When rhombohedral Ti₅Si (R32, #155) is calculated with r2SCAN+D3(BJ)-ATM, the density of states within about 0.2 eV of the Fermi energy is 0.789 states/eV per atom.
When tetragonal Ta₂Co (I4/mcm, #140) is calculated with TPSS, the density of states within about 0.2 eV of the Fermi energy is 0.835 states/eV per atom.
When V3Au5 (Amm2) is calculated with DFT-r2SCAN, the density of states within about 0.2 eV of the Fermi energy is 0.783 states/eV per atom, the spin polarization near the Fermi level is 32.65 % and the maximum spin magnetic moment on a single atom is 2.228 Bohr magnetons.
We ran DFT-HSE06 on tetragonal ScCoSi (P4/nmm, #129) and found that its density of states within about 0.2 eV of the Fermi energy is 0.294 states/eV per atom.
We ran DFT-r2SCAN on W2RuIr (I4/mmm) and found that its density of states within about 0.2 eV of the Fermi energy is 0.723 states/eV per atom, its mean Fermi speed is 6.161 10⁵ m/s, its isotropically averaged Drude plasma energy is 7.808 eV, its Drude plasma frequency for light polarized in the basal plane is 8.332 eV, its intraband plasma energy for polarisation parallel to the c axis is 6.637 eV and its orientation-averaged ρλ product is 5.957 10⁻¹⁶ Ω m².
We ran DFT-PBEsol on tetragonal ZrTi₂Al₄ (I4/mmm, #139) and found that its density of states within about 0.2 eV of the Fermi energy is 0.764 states/eV per atom, its G_VRH is 76.18 GPa, its Young's modulus (Voigt–Reuss–Hill average) is 187.7 GPa, its C11 is 199.2 GPa, its C12 is 106.1 GPa and its C13 is 61.90 GPa.
When omega-Fe (P6/mmm, #191) is calculated with r2SCAN+SOC, the density of states within about 0.2 eV of the Fermi energy is 0.676 states/eV per atom, the maximum spin magnetic moment on a single atom is 2.897 Bohr magnetons and the largest magnitude of the atomic orbital moment μL is 0.052 Bohr magnetons. When Fe (γ (fcc)) is measured, the ordered moment is 0.7 μB (for Fe, precipitates in fcc copper, 1.5-4.6 K, neutron diffraction).
When LaCu2HgSi (I4mm) is calculated with DFT-r2SCAN, the density of states within about 0.2 eV of the Fermi energy is 0.454 states/eV per atom.
We ran DFT (LDA) on tetragonal ScIr₂Ga₂ (I4/mmm, #139) (in the LaIr₂Ga₂ lattice) and found that its density of states within about 0.2 eV of the Fermi energy is 0.547 states/eV per atom.
We ran vdW-DF3-opt2 on Sr2PtPd3 (R-3m) and found that its density of states within about 0.2 eV of the Fermi energy is 0.541 states/eV per atom.
We ran DFT-HSE06 on orthorhombic SrNiGeZn₂ (Cmcm, #63) (remark: doubtful) and found that its density of states within about 0.2 eV of the Fermi energy is 0.303 states/eV per atom.
When orthorhombic TaNb₃AsBi₃ (Pmm2, #25) (uniaxial [010] strain of +2.4%) is calculated with r2SCAN+SOC, the density of states within about 0.2 eV of the Fermi energy is 0.276 states/eV per atom.
When cubic Hf₂RuCu (Fm-3m, #225) is calculated with DFT (LDA), the density of states within about 0.2 eV of the Fermi energy is 0.728 states/eV per atom and the mean Fermi speed is 3.892 10⁵ m/s.
We ran DFT (LDA) on Ca2Mg3Cu (R-3m) and found that its density of states within about 0.2 eV of the Fermi energy is 0.708 states/eV per atom.
We ran DFT-PBEsol on tetragonal V₂Sn (I4/mmm, #139) and found that its density of states within about 0.2 eV of the Fermi energy is 0.674 states/eV per atom, its mean Fermi speed is 3.270 10⁵ m/s, its G_VRH is 81.61 GPa, its Young's modulus (Voigt–Reuss–Hill average) is 209.6 GPa, its C11 is 246.7 GPa and its C12 is 134.3 GPa.
When monoclinic MoV₂N (C2/m, #12) is calculated with r2SCAN+SOC, the density of states within about 0.2 eV of the Fermi energy is 0.682 states/eV per atom and the mean Fermi speed is 3.874 10⁵ m/s.
When cubic Cu₃SbS₄ (P-43m, #215) (uniaxial [111] strain of -1.2%) is calculated with DFT-r2SCAN, the density of states within about 0.2 eV of the Fermi energy is 0.222 states/eV per atom, the E_strain is 0.820 meV per atom and the σ_uniaxial (tensile > 0) is -1.124 GPa.
When tetragonal VHfCN (P4/nmm, #129) is calculated with HISS+SOC, the density of states within about 0.2 eV of the Fermi energy is 0.268 states/eV per atom.
When HfPtPdAu (I-4m2) (on the lattice of HfPtPdCu) is calculated with DFT-HSE06, the density of states within about 0.2 eV of the Fermi energy is 0.232 states/eV per atom and the mean Fermi speed is 8.168 10⁵ m/s.
We ran WC on SrZnInGe2 (Imm2) and found that its density of states within about 0.2 eV of the Fermi energy is 0.308 states/eV per atom.
When hexagonal Ru₃Ir (P-6m2, #187) is calculated with MS2, the density of states within about 0.2 eV of the Fermi energy is 0.747 states/eV per atom, the mean Fermi speed is 6.107 10⁵ m/s and the ΔE (vs. P63/mmc phase) is 27.49 meV per atom.
We ran HSE12s on orthorhombic TaWNb₄ (Cmmm, #65) and found that its density of states within about 0.2 eV of the Fermi energy is 1.010 states/eV per atom.
We ran MS-B86bl on orthorhombic Pt₅NiSi₃ (Amm2, #38) and found that its density of states within about 0.2 eV of the Fermi energy is 0.218 states/eV per atom.
We ran DFT-PBEsol on hexagonal Ti₄SnN₂O (P-6m2, #187) and found that its density of states within about 0.2 eV of the Fermi energy is 0.523 states/eV per atom, its G_VRH is 104.7 GPa, its Young's modulus (Voigt–Reuss–Hill average) is 265.9 GPa, its C11 is 335.6 GPa, its C12 is 126.8 GPa and its C13 is 116.9 GPa.
When alpha′-Ag₃In (Pm-3m, #221) is calculated with optB88-vdW, the density of states within about 0.2 eV of the Fermi energy is 0.315 states/eV per atom and the mean Fermi speed is 11.87 10⁵ m/s.
When orthorhombic CaScZn₄ (Pmmm, #47) is calculated with DFT-PBEsol, the density of states within about 0.2 eV of the Fermi energy is 0.572 states/eV per atom, the G_VRH is 39.85 GPa, the Young's modulus (Voigt–Reuss–Hill average) is 99.06 GPa, the Hill-averaged Poisson ratio is 0.243, the longitudinal sound speed in the polycrystalline material is 4.727 km s⁻¹ and the isotropic aggregate VS is 2.754 km s⁻¹.
When PtAu5 (C2/m) is calculated with r2SCAN+SOC, the density of states within about 0.2 eV of the Fermi energy is 0.333 states/eV per atom.
When tetragonal YAu₂Al₂ (I4/mmm, #139) is calculated with DFT-r2SCAN, the density of states within about 0.2 eV of the Fermi energy is 0.446 states/eV per atom, the isotropically averaged Drude plasma energy is 6.104 eV, the Drude plasma frequency for light polarized in the basal plane is 6.347 eV, the intraband plasma energy for polarisation parallel to the c axis is 5.585 eV, the orientation-averaged ρλ product is 10.94 10⁻¹⁶ Ω m² and the ab-plane ρ × λ is 9.982 10⁻¹⁶ Ω m².
When tetragonal CuGa₂S₄ (I-4, #82) is calculated with DFT (LDA), the density of states within about 0.2 eV of the Fermi energy is 0.826 states/eV per atom.
When rhombohedral Lu₂SbTe (R3m, #160) is calculated with optB88-vdW, the density of states within about 0.2 eV of the Fermi energy is 0.596 states/eV per atom and the mean Fermi speed is 3.562 10⁵ m/s.
When La4N3 (I4/mmm) is calculated with DFT (LDA), the density of states within about 0.2 eV of the Fermi energy is 0.456 states/eV per atom.
When CsCl-type CoSi (Pm-3m) is calculated with r2SCAN+SOC (remark: doubtful: the average over energy may be far from the value at the Fermi level itself, and can even change the other way), the density of states within about 0.2 eV of the Fermi energy is 0.516 states/eV per atom.